Computed values

formula  space group  case  theory  remark  result
K2 Li2 O4 Pb1  C2/m, No. 12  neutral F in an interstitial position, 27-atom supercell  DD-r2SCANH  -  calculated highest occupied to lowest unoccupied eigenvalue gap 4.247 eV; net μ_spin per cell 1 μ_B; maximum site-projected spin moment 0.757 μ_B
Mo2 Se3 Te1  -  S replacing Se (site 2 of 3) in a sheet, substituted fraction x = 1/18  r²SCAN  doubtful  electron affinity 4.23 eV
Mg2 Se1 Te1(110) surface  I-42d, No. 122  slab thickness = 17.5 Å  optB86b-vdW  doubtful: it includes the strain energy of another functional's geometry  γ_surf 0.53 J m-2
Ti5Ta3C4  Cm  -  r2SCAN+SOC  -  N(E) within ~0.4 eV of EF 0.583 states/eV per atom
In1 N1 Ti3  Cmmm, No. 65  B replacing N, substituted fraction x = 1/6  vdW-DF2  doubtful: it includes the strain energy of another functional's geometry  energy of substitution 2.57 eV
La4Ag3Sn  I4/mmm  (100) surface, 5.4 Å film  GGA-PBEsol  -  γ_surf 0.85 J m-2
Ta1 W1(110) surface  Fd-3m, No. 227  slab thickness = 6.8 Å  GGA-PBEsol  -  E_vac − EF 4.83 eV
Ag3 Al5  P2/m, No. 10  -  r²SCAN  -  N(E) within ~0.4 eV of EF 0.289 states/eV per atom
Ir1 Nb1  -  (101)-oriented film, approx. thickness 9 Å, Mn instead of the outermost Nb  GGA-PBEsol  -  mean nearest-neighbour distance 2.639 angstrom; separation of the outermost nuclei along the surface normal 6.643 angstrom; substituent–host nearest-neighbor distance in the film 2.654 angstrom
ZrCoPt2  -  (100) film, about 8 Å thick ({110} on the underlying tetragonal axes)  r²SCAN  -  N(E) within ~0.2 eV of EF 0.703 states/eV per atom; spin polarisation near the Fermi level -27.02 %; maximum site-projected spin moment 2.096 μ_B
Cd1 Pd1  -  (110)-oriented film, approx. thickness 11 Å, Zn instead of the outermost Cd  r²SCAN  -  E_vac − EF 4.21 eV
Co1 Ge1 Nb1  Pnma, No. 62  -  vdW-DF3-opt2  -  calculated electronic band gap 0.00 eV